Computed values

crystal & space group & theory & remark & result \\
\hline
SbB$_{2}$N$_{3}$ & #193 & DFT (LDA) & - & volume 11 Å³/atom \\
Pd$_{2}$EuGe$_{2}$ & #129 & PW91 & doubtful & N(E) within ~0.2 eV of E$_{F}$ 0.964 states/eV per atom; near-E$_{F}$ spin polarization 49.01 % \\